First-principles data

Within HSE06 hybrid DFT, the neutral chlorine vacancy in trigonal RbScGeCl6 (P312, no. 149) (supercell size: 27 atoms) (remark: doubtful) is found to have a theoretical widest gap near the Fermi level of 1.959 eV.
Within DFT (PBEsol), rhombohedral Hf3ZrCN2 (11-20) (R3m, no. 160) (6.4 Å thick film) is found to have a work function of 3.40 eV.